Calculated properties

crystal, case, method, remark, result
surface reaction CF(a) → C(a) + F(a) on the Ir(100) facet, -, optB88-vdW//rev-vdW-DF2, the same calculation in rev-vdW-DF2 missed its lab check, barrier height from the adsorbed reactant to the transition state 1.28 eV
the reaction C2H4* → CH2CH* + H* on Rh(100), -, r2SCAN+rVV10//rev-vdW-DF2, the same calculation in rev-vdW-DF2 missed its lab check, barrier height from the adsorbed reactant to the transition state 0.30 eV; transition-state energy referenced to the vapor-phase reactant -1.37 eV
elementary reaction cyclo[CH2CH2CH2CH2CH]_ads → cyclo[CH2CH2CH2CHCH]_ads + H_ads over Al-terminated D023-type ZrAl3(110), -, RPBE//rev-vdW-DF2, -, barrier height from the adsorbed reactant to the transition state 1.10 eV
the reaction H2* → 2 H* on Si-terminated NiSi2(111) precovered with 7.8 H per nm², 1.15 nm² cell, optB88-vdW//rev-vdW-DF2, the same calculation in rev-vdW-DF2 missed its lab check on clean surfaces' barriers; DFT didn't follow the whole path, barrier height from the adsorbed reactant to the transition state 1.17 eV; reverse Ea relative to isolated adsorbed products 0.84 eV; transition-state energy referenced to the vapor-phase reactant 1.11 eV; ΔETS relative to the clean surface (gas-phase reference for both) 0.35 eV
the reaction CHCHCCHCH* → CHCHCCHC* + H* on Si-terminated HfSi(210) (axes b < c < a), -, r2SCAN+rVV10//rev-vdW-DF2, the same calculation in rev-vdW-DF2 missed its lab check, barrier height from the adsorbed reactant to the transition state 1.02 eV
reaction Mo(CH2CHCH2)Cp(CO)2* → Mo(CH2CHCH2)Cp(CO)* + CO* on Mo(321) precovered with 1.8 CH2CHCH2 per nm², A = 1.67 nm², optB88-vdW//rev-vdW-DF2, "the same calculation in rev-vdW-DF2 missed its lab check on clean surfaces' barriers; the layer rearranges into a higher form than its reference, and a lower one may exist; an adsorbate's ring lies on the surface, and has nearly left its metal; the search may have missed a lower arrangement of the layer", barrier height from the adsorbed reactant to the transition state 0.40 eV
surface reaction Ta(CH3)(NH3)Cl2(a) → Ta(CH3)(NH2)Cl2(a) + H(a) on the N termination of ε-TaN(10-11), -, rev-vdW-DF2, this method missed its lab check, barrier height from the adsorbed reactant to the transition state 0.96 eV
reaction SiH4* → SiH3* + H* on Si-terminated CoSi2(111) precovered with 2.7 Me-amd per nm², "1.49 nm² cell, Me-amd: N,N'-dimethylacetamidinate", RPBE//rev-vdW-DF2, "the layer rearranges into a lower form than its reference; the layer has a lower arrangement that the search missed; counts from the reactant's rearranged layer; the reactant is unbound in this method, so this means little", barrier height from the adsorbed reactant to the transition state 1.11 eV
"elementary step cyclo[C(CH3)(SiH)CHCHCHCH]* → cyclo[C(CH3)(Si)CHCHCHCH]* + H* on ScSi(010) (Sc/Si termination, lattice parameters c < a < b)", -, r2SCAN+rVV10//rev-vdW-DF2, the same calculation in rev-vdW-DF2 missed its lab check, barrier height from the adsorbed reactant to the transition state 0.47 eV
reaction Al(N(CH3)2)3* → Al(N(CH3)2)2* + N(CH3)2* on Al-terminated RuAl(100) precovered with 1.9 chd per nm², "1.61 nm² cell, chd: 1,3-cyclohexadiene", r2SCAN+rVV10//rev-vdW-DF2, "the same calculation in rev-vdW-DF2 missed its lab check on clean surfaces' barriers; the layer rearranges into a higher form than its reference, and a lower one may exist", barrier height from the adsorbed reactant to the transition state 0.79 eV; transition-state energy referenced to the vapor-phase reactant -0.62 eV; ΔETS relative to the clean surface (gas-phase reference for both) 1.57 eV
"SiH3SiHSiH3* → SiH3SiH* + SiH3* on TiSi(210) (Si-term., b < c < a)", -, RPBE//rev-vdW-DF2, an adsorbate has partly split, barrier height from the adsorbed reactant to the transition state 0.55 eV
the reaction WOF3* → WOF2* + F* on Si-terminated tetragonal WSi2(112) precovered with 12.9 O per nm², 1.24 nm² cell, r2SCAN+rVV10//rev-vdW-DF2, "the same calculation in rev-vdW-DF2 missed its lab check on clean surfaces' barriers; the surface itself rearranges; the layer rearranges into a higher form than its reference, and a lower one may exist; may include a further rebuilding of the surface; a reactant or product has no intact minimum; further bonds break past the saddle", barrier height from the adsorbed reactant to the transition state 0.03 eV
CH3CH* dissociation to CH2CH* + H* on the HfN(100) surface exposing both Hf and N, -, rev-vdW-DF2, this method missed its lab check, barrier height from the adsorbed reactant to the transition state 0.56 eV
the reaction Al(C2H5)Cl* → AlCl* + C2H5* on Al-terminated NiAl(100), -, RPBE//rev-vdW-DF2, -, barrier height from the adsorbed reactant to the transition state 0.47 eV
reaction cyclo[CCHCHCHCH]* → CHCHCHCHC* on Al/Cu-terminated η2-CuAl(001) (axes b < c < a), -, r2SCAN+rVV10//rev-vdW-DF2, the same calculation in rev-vdW-DF2 missed its lab check, barrier height from the adsorbed reactant to the transition state 2.50 eV
the reaction HCHO* → HCO* + H* on Ru(0001) precovered with 1.3 dmbd per nm², "1.59 nm² cell, dmbd: 2,3-dimethylbutadiene", rev-vdW-DF2, this method missed its lab check on clean surfaces' barriers, barrier height from the adsorbed reactant to the transition state 0.16 eV
surface step AlH2(CH3)* → AlH2* + CH3* on aluminum/copper-terminated θ-CuAl2(101), -, optB88-vdW//rev-vdW-DF2, the same calculation in rev-vdW-DF2 missed its lab check, barrier height from the adsorbed reactant to the transition state 0.57 eV; transition-state energy referenced to the vapor-phase reactant -1.02 eV
SiH2I2(ad) → SiH2I(ad) + I(ad) on Ni/Si-terminated NiSi(111) precovered with 7.8 × 10¹⁴ Ni atoms/cm², A = 1.16 nm², RPBE//rev-vdW-DF2, "the surface itself rearranges; an adsorbate has partly split; an adsorbed state may be short-lived; it may split as it lands; the path may rise further; only an estimate, as no saddle converged; further bonds break past the saddle", barrier height from the adsorbed reactant to the transition state 0.02 eV
reaction SiH3Cl* → SiH2Cl* + H* on Si-terminated tetragonal MoSi2(112) precovered with 3.6 (Cp) per nm², A = 1.65 nm², rev-vdW-DF2, "this method missed its lab check on clean surfaces' barriers; the layer rearranges into a higher form than its reference, and a lower one may exist; the search may have missed a lower arrangement of the layer", barrier height from the adsorbed reactant to the transition state 0.87 eV; reverse Ea relative to isolated adsorbed products 0.85 eV; transition-state energy referenced to the vapor-phase reactant 0.57 eV
reaction Co(iPr-dad)2* → Co(CH3CH(CH3)NCHCNCH(CH3)CH3)(iPr-dad)* + H* on Co/Si-terminated CoSi(100) precovered with 5.1 Cl per nm², "1.56 nm² cell, iPr-dad: 1,4-diisopropyl-1,4-diazabutadiene", optB88-vdW//rev-vdW-DF2, "the same calculation in rev-vdW-DF2 missed its lab check on clean surfaces' barriers; the barrier may be far too high, as the path may not begin at the reactant's lowest pose", barrier height from the adsorbed reactant to the transition state 0.81 eV
HF* → F* + H* bond scission on Si-terminated TaSi2 (10-12) pre-covered with 19.6 F nm⁻², A = 1.53 nm², r2SCAN+rVV10//rev-vdW-DF2, "the same calculation in rev-vdW-DF2 missed its lab check on clean surfaces' barriers; the surface itself rearranges; the layer rearranges into a lower form than its reference; the layer has a lower arrangement that the search missed; counts from the reactant's rearranged layer; the top may be too high, as its layer is in a higher form than the reactant's; may include a further rebuilding of the surface; a lower path, on which other bonds change too, may exist", barrier height from the adsorbed reactant to the transition state 2.49 eV
MoI* → Mo* + I* on Si-terminated Mo5Si3(110), -, rev-vdW-DF2, this method missed its lab check, barrier height from the adsorbed reactant to the transition state 1.25 eV
the reaction NiI2* → NiI* + I* on Al-terminated Ni2Al3(10-11), -, rev-vdW-DF2, this method missed its lab check, barrier height from the adsorbed reactant to the transition state 0.08 eV
the reaction ZrCpCl3* → ZrCl3* + (Cp)* on Si-terminated ZrSi2(021) (axes c < a < b), -, r2SCAN+rVV10//rev-vdW-DF2, the same calculation in rev-vdW-DF2 missed its lab check, barrier height from the adsorbed reactant to the transition state 1.65 eV; transition-state energy referenced to the vapor-phase reactant 0.11 eV
reaction Ti(CH3)CpCl2* → TiCpCl2* + CH3* on Al-terminated Al3Ti(110), -, optB88-vdW//rev-vdW-DF2, the same calculation in rev-vdW-DF2 missed its lab check, barrier height from the adsorbed reactant to the transition state 0.72 eV
reaction Ni(tmeda)(C2H5)Cl* → Ni(tmeda)(C2H4)Cl* + H* on Ni(111), tmeda: tetramethylethylenediamine, rev-vdW-DF2, this method missed its lab check, barrier height from the adsorbed reactant to the transition state 0.57 eV
"Si3H8(ads) → SiH3SiH2SiH2(ads) + H(ads) on Si-terminated PtSi(011), axes b < a < c, at an Si precoverage of 15.8 nm⁻²", A = 1.58 nm², optB88-vdW//rev-vdW-DF2, the same calculation in rev-vdW-DF2 missed its lab check on clean surfaces' barriers; the search may have missed a lower arrangement of the layer, barrier height from the adsorbed reactant to the transition state 0.78 eV; transition-state energy referenced to the vapor-phase reactant 0.12 eV
AlCl3(ad) → AlCl2(ad) + Cl(ad) on Al/Ir-terminated IrAl(110) precovered with 3.9 × 10¹⁴ Al atoms/cm², A = 1.02 nm², RPBE//rev-vdW-DF2, it may split as it lands, barrier height from the adsorbed reactant to the transition state 0.68 eV
the reaction PtO(CH2CHCH2)* → PtO* + CH2CHCH2* on Pt(111), -, rev-vdW-DF2, this method missed its lab check; DFT didn't follow the whole path, barrier height from the adsorbed reactant to the transition state 0.50 eV